DFT results

GaEt3 adsorbed on α-quartz SiO2(0001) with 9.7 geminal silanols per nm², not dissociated, surface concentration 0.70E14 cm-2
functional: r²SCAN+rVV10
distortion energy of the surface on adsorption: 0.08 eV
molecular deformation energy on adsorption: 0.10 eV
E_int between the deformed adsorbate and surface: -1.10 eV
nonlocal correlation contribution to the adsorption energy (dispersion): -0.50 eV